Simulation summary

[HSE06 ΔSCF on r²SCAN geometries] alpha-quartz SiO2, Cu at an interstitial site complexed with Ge at the Si position, charge +1, atom: Cu with 2 O at 1.92 Å, part of the defect (remark: such values missed their lab check, which had only other elements): Cu 2p binding energy minus that of interstitial copper in charge state +1 = -0.12 eV
[harmonic transition-state theory on RPBE//rev-vdW-DF2] scission of surface-bound Al(CH3)3 into surface-bound Al(CH3)2 and CH3 on Mo(110) predosed with Cl to 8.0 atoms/nm², slab cell with a surface area of 1.12 nm² (remark: the saddle has no imaginary mode on a rigid slab; the layer rearranges into a higher form than its reference, and a lower one may exist; may be too fast, as any rise to the separated fragments isn't counted; the reactant is unbound in this method, so this means little): log10 of the forward rate coefficient in s⁻¹ at 200 °C = -10.2, log10 of the forward rate coefficient in s⁻¹ at 300 °C = -6.9, log10 of the forward rate coefficient in s⁻¹ at 400 °C = -4.6
[r²SCAN+rVV10] hydroxyl-covered β-Ga2O3(010) surface bearing 5.8 terminal and 5.8 bridging OH groups nm⁻², reaction O-H* + GaBr3 → O-GaBr2* + HBr (first ligand exchange), in-plane supercell area 1.37 nm²: d(Ga-O) of the new bond, product = 1.79 angstrom
[RPBE//rev-vdW-DF2] reaction iPr-amd* → CH3CH(CH3)NC(CH3)NC(CH3)CH3* + H* on Al-terminated NiAl(100), iPr-amd: N,N'-diisopropylacetamidinate: Ea from the adsorbed reactant = 1.07 eV
[r²SCAN] tetragonal IrO2 (P42/mnm), Sb at the Ir position, rich limits from the elemental reference phases or the onset of spontaneous vacancy formation, neglecting secondary compound phases (remark: not checked against measurements): heat of solution of bulk antimony at the Ir-rich limit = -1.35 eV, heat of solution of bulk antimony at the O-rich limit = -4.21 eV
[RPBE] Si₂Ge≡Si• defect at a HfO2/SiO2 dielectric on Si0.75Ge0.25(001) pseudomorphic to Si, 0.4 Å into the Si0.75Ge0.25 from interface 1, the upper (001) face of Si0.75Ge0.25 against SiO2, total charge 0, reaction: Si-H + HF → Si-F + H2 (remark: one path at one site in one model; not checked against measurements): Ea (forward) = 2.18 eV, barrier height for the reverse reaction = 2.42 eV, reaction energy (negative = exothermic) = -0.23 eV
[LAK on r²SCAN geometries] non-crystalline In-Ga oxide of metal composition In:Ga = 1:2, In atom (with a share of the trapped electrons; neighbours O at 2.11, 2.22, 2.31 and 2.45 Å; nearest metal Ga at 2.69 Å; 3.39 Å from the defect) at interstitial H (charge -1; as a hydroxyl; nearest metals Ga at 2.4 Å, Ga at 2.5 Å, Ga at 2.7 Å, Ga at 2.8 Å and In at 3.2 Å) (remark: such values missed their lab check, which had only other elements; a learned potential made the glass; it may ionize in a larger cell; metals trap two of the electrons, and in HSE06 such forms are almost never as stable as charge +1): ¹¹⁵In NMR quadrupolar coupling parameter C_Q = -437 MHz, quadrupolar asymmetry parameter ηQ = 0.15
[binary-encounter-Bethe (BEB) theory on G0W0 levels//ωB97X-D3(BJ)] gaseous MgCl, name: magnesium monochloride (remark: not checked against measurements): total electron impact ionisation cross-section at 8 eV = 0.00567 Å², total electron impact ionisation cross-section at 10 eV = 0.475 Å², total electron impact ionisation cross-section at 12 eV = 1.11 Å², total electron impact ionisation cross-section at 15 eV = 2.60 Å², total electron impact ionisation cross-section at 20 eV = 4.41 Å², total electron impact ionisation cross-section at 30 eV = 6.27 Å²
[HSE06] AlAs, Cr at the Al position, most stable configuration of each charge state (remark: not checked against measurements): V_rel (q = +1, EF = VBM) = 0.5 Å³, defect relaxation volume in charge state +1 at EF = E_CBM = -3.0 Å³, strain derivative of the defect formation energy, dE_f/dε, for biaxial tension in the (001) plane, q = +1, EF at the VBM = -2 meV/%, linear coefficient of E_f(ε) for uniaxial stress in the [110] direction, ε > 0 in tension, charge state +1, εF at the VBM = -1 meV/%
[r²SCAN] cubic Au (Fm-3m), vacancy-assisted Si migration, substituting for Au, as a complex with a vacant Au site: QB(Si, TS) from Bader charge analysis = 1.00 e, transition-state silicon magnetic moment = 0 μ_B, transition-state relaxation volume = -5.5 Å³, shortest Si-Au interatomic distance at the saddle point = 2.45 angstrom
[r²SCAN+rVV10] pristine (001) facet of m-HfO2, C atom (bonded to H, O and 2 C) of intact adsorbed AlMe2(OiPr), θ = 0.95 nm⁻² (remark: the surface is metastable, as it has a lower form; at best metastable, as a reacted form is lower; a bond of the surface opens): bond distance R(C–H) = 1.10 angstrom, bond distance R(C–O) = 1.49 angstrom, r(C-C) = 1.51 angstrom, vertical distance above the highest heavy atom of the adsorbate-free surface = 2.3 angstrom
[HISS + one-dimensional multiphonon theory with HSE06 coupling] alpha-Al2O3 (R-3c), interstitial Al, net spin 1 μB at charge 0 and 0 μB at charge -1, in a metastable form at charge 0 (remark: such values missed their lab check badly, and real capture can be far faster): σn(T = 300 K) for direct multiphonon capture of an electron at a defect of charge 0 = 7.2e-15 cm²
[rev-vdW-DF2] Ta(NMe2)5 adsorbed on bare Pd(111), non-dissociative adsorption, θ = 0.95 nm⁻² (remark: the same calculation in r2SCAN+rVV10 missed its lab check; partly dissociated, with a bond stretched by over 18%): electronic adsorption energy ΔE_ads, exothermic negative = -1.34 eV
[HSE06] monoclinic ZrO2, O vacancy complexed with Nb at the Zr position, charge -2, spin 1/2, on the O site with 4 Zr at a mean 2.21 Å, about C1 symmetry, nucleus: Zr with 7 O at 2.05 to 2.28 Å, 3.47 Å from the atom with the most spin (remark: not checked against measurements): ⁹¹Zr nuclear quadrupole coupling constant (NQCC) = -17.6 MHz, electric field gradient asymmetry parameter = 0.65
[HSE06 on r²SCAN geometries] non-crystalline In-Zn oxide of metal composition In:Zn = 1:3, Zn atom (bonded to 5 O; to 4 O without the defect; 3.95 Å from the defect) at an O vacancy holding two H (charge 0; as two H on metals; the missing O was bonded to 1 In and 3 Zn; nearest metals In at 2.0 Å, Zn at 2.1 Å, Zn at 2.1 Å, Zn at 2.3 Å and In at 3.3 Å) (remark: such values missed their lab check; a learned potential made the glass): electric quadrupole interaction constant C_Q(⁶⁷Zn) = -22.3 MHz
[DD-RSH-CAM] Ga7AlAs8 (F-43m), I on As's site, an ordered alloy, on the 16e site with 1 Al + 3 Ga neighbours at a mean 2.45 Å: nearest-neighbor I-Al distance (charge state 0) = 2.72 angstrom, magnitude of the I displacement from its lattice site for defect charge 0 = 0.25 angstrom
[DLPNO-CCSD(T)/CBS//B3LYP-D4 plus ωB97M-V/SMD solvation] Si-H bond scission in SiF3-H by HF2⁻ with NH4⁺ in water, associative reaction path, 1 M etchant as a preformed complex, 3 added explicit waters (remark: this method missed its lab check): Gibbs free energy of the reactant complex relative to the separated reactants at 25 °C = 37.0 kJ mol⁻¹, relative Gibbs energy of intermediate 1 (adduct, 25 °C, separated reactants = 0) = 21.6 kJ mol⁻¹, ΔG of TS2 vs. separated reactants (Si–F formation, 25 °C) = 28.8 kJ mol⁻¹, second-intermediate free energy referenced to the free reactants (adduct, 25 °C) = 8.6 kJ mol⁻¹, G(INT3, adduct) − G(separated reactants) at 25 °C = -16.5 kJ mol⁻¹, ΔG‡(TS4) vs. separated reactants, Si-F forms, H transfer, 25 °C = 10.4 kJ mol⁻¹
[B2GP-PLYP-D3(BJ)//ωB97X-D3(BJ)] gas-phase dissociative electron attachment e⁻ + CoCp(NCMe) → Co(NCMe) + Cp⁻, NCMe: acetonitrile (remark: not checked against measurements; a ground state's spin is unsure; spin-contaminated): 0 K thermochemical threshold energy = 1.46 eV
[HSE06 at r²SCAN's lattice] InP, H at an interstitial site complexed with Mg at the In position, charge 0, C3v symmetry, local vibrational mode: the 2nd highest of 8, shared by the defect's H and Mg, 2-fold degenerate (remark: the cell may be too small): ω_harm (64-site cell, 1 k-point) = 431 cm-1
[HSE06-D3(BJ)//r²SCAN+rVV10] fully OH-capped Si(111) (1:1 ratio of OH to top-layer Si), etch step (*Si)3Si(OH) + HBr(g) → (*Si)2SiBr(OH) + *SiH (HBr breaking the Si-Si back bond), A_cell = 1.15 nm² (remark: not checked against measurements): energy of the product state with respect to the non-interacting reactants = -0.37 eV
[GGA-PBEsol] S diffusion along the coincident-site Rh(111)/TaN(0001) heterointerface (N-terminated, WC-type TaN), near-coincidence 16:13 cell, rotated through 13.9°, TaN layer under 1.5% and 1.5% in-plane strain (remark: the same calculation in r2SCAN missed its lab check; an idealized interface): solute segregation energy from the preferred site in bulk rhodium (negative for binding) = -1.24 eV
[r²SCAN on HSE06 geometries] GaN, Tc at the Ga position, charge +2, spin 1, about C3v symmetry, nucleus: Ga with 4 N at 1.92 to 2.02 Å, 3.24 Å from the atom with the most spin, mean of 6 alike (remark: the isotropic part lacks core polarization; in a test radical the isotropic part was over 25% off the all-electron value): ⁶⁹Ga isotropic hyperfine coupling = 34.0 MHz, axial hyperfine coupling constant b of ⁶⁹Ga (with A∥ = a + 2b) = 3.26 MHz
[RPBE] Sn diffusing along the (11-21)[1-100] STGB of hcp Ru (remark: the same calculation in r2SCAN missed its lab check): solute segregation energy from the preferred site in bulk ruthenium (negative for binding) = -0.50 eV
[HSE06] AlN, Zr at the Al position complexed with S at the N position, charge 0, spin 1, about C3v symmetry, nucleus: Al with 4 N at 1.87 to 1.96 Å, 2.76 Å from the atom with the most spin, mean of 3 alike (remark: the isotropic part lacks core polarization): ²⁷Al Fermi contact coupling A_iso = 1.30 MHz, b(²⁷Al) = (A∥ − A_iso)/2 = 0.64 MHz